DFT results

Crystal  System  Theory  Remark  Result
threefold-coordinated Ge atom with one dangling bond and three Ge neighbours, near the interface between GeO2 and Ge(001)  1.5 Å into the Ge from interface 2, total charge 0, reaction: Ge-H → H in one of that atom's back bonds  RPBE  one path at one site in one model; not checked against measurements  energy barrier from the initial state to the transition state 1.17 eV; reverse energy barrier 0.28 eV; energy of reaction (final minus initial state) 0.90 eV
diamond-cubic Ge  complex formed by an oxygen interstitial and a monovacancy, M_tot = 0 μ_B at q = 0, M_tot = 1 μ_B at q = -1  DFT-r2SCAN  depends on the cell's size; such values missed their lab check  energy released on relaxing charge state 0 from the equilibrium geometry of charge state -1 to its own 0.06 eV; Huang–Rhys factor on the q = 0 potential energy surface, starting from the q = -1 structure 5.5; effective vibrational quantum ħΩ at charge 0 along the generalized coordinate Q between charge states 0 and -1 11 meV; energy released on relaxing charge state -1 from the equilibrium geometry of charge state 0 to its own 0.07 eV; Huang–Rhys factor on the q = -1 potential energy surface, starting from the q = 0 structure 6.3; effective vibrational quantum ħΩ at charge -1 along the generalized coordinate Q between charge states 0 and -1 12 meV
pristine molybdenum (110) substrate  surface Mo atom (bonded to 10 Mo, and to B of the adsorbate; level with the adsorbate-free surface's top heavy atom) beside the adsorbed product of the step B2H6 → H* + B2H5* (B2H6 dissociates at its B-H bond), at a coverage of 0.89/nm²  r2SCAN on r2SCAN+rVV10 geometries  the product may have lower forms  Q_Bader of Mo (ground state) 0.13 e; atoms-in-molecules (AIM) charge on Mo with the core vacancy present and its charge counted -0.34 e
hydroxylated wurtzite ZnO(0001), with 5.6 bridging OH per nm²  etch step *Zn + *OH + HF(g) + HF(g) → *Zn-F + HF(g) + H2O(g) (HF turning OH into H2O, with a second HF as the proton's relay), 1.08 nm² cell  r2SCAN+rVV10  not checked against measurements; a higher saddle may lie on the way; the polar slab has an unscreened field; the product is barely a minimum; the saddle covers only a later part of the step; the saddle covers only part of the step  backward activation energy E_a,b (adsorbed products as reference) 0.00 eV